Simulation summary

We ran r2SCAN+rVV10 on silver chloride (AgCl3) in No. 166 and found that its electron mass (in the ab plane) is 1.2 m_e and its electron mass (along c) is 0.21 m_e.
We ran r2SCAN+U on double perovskite IrNiO6Sr2 in No. 14 and found that its electron mass (at 3° from a) is 1.9 m_e and its electron mass (at 3° from the normal to the ab plane) is 3.3 m_e.
We ran DFT (r2SCAN) on BaBeFO4P in No. 9 and found that its electron mass (along b) is 0.46 m_e, its electron mass (at 5° from the normal to the ab plane) is 0.51 m_e and its electron mass (at 5° from a) is 0.54 m_e.
We ran r2SCAN+rVV10 on C7H6AgNO2 in No. 33 and found that its electron mass (along b) is 6.8 m_e, its electron mass (along c) is 9.6 m_e and its electron mass (along a) is 17 m_e.
When thallium silver aluminum fluoride (Tl2AgAl3F12) in No. 166 is calculated with DFT (r2SCAN), the electron mass (in the ab plane) is 1.1 m_e and the electron mass (along c) is 2.4 m_e.
When BaBiCuSe3 in P21/m is calculated with r2SCAN+rVV10, the electron mass (along b) is 0.16 m_e, the electron mass (at 5° from a) is 0.46 m_e and the electron mass (at 5° from the normal to the ab plane) is 8.2 m_e.
When O4PSb in No. 11 is calculated with r2SCAN+rVV10, the electron mass (at 24° from the normal to the ab plane) is 1.2 m_e, the electron mass (along b) is 3.5 m_e and the electron mass (at 24° from a) is 4.7 m_e.
We ran DFT (r2SCAN) on BaAuNpO6 in C2 and found that its electron mass (along a) is 17 m_e and its electron mass (along b) is 34 m_e.